{"compound": "Nb2N", "space_group": "P-31m", "system": "dissolved Au, rich limits set by the pure elements or spontaneous vacancies, ignoring other compounds", "method": "PBEsol on r2SCAN geometries", "remark": "the same calculation in r2SCAN missed its lab check", "equilibrium E_a for Nb-vacancy-assisted diffusion from the ground-state site, Nb-rich [eV]": 6.11, "Q (V_Nb mechanism, equilibrium, N-rich, from the most stable site) [eV]": 4.50}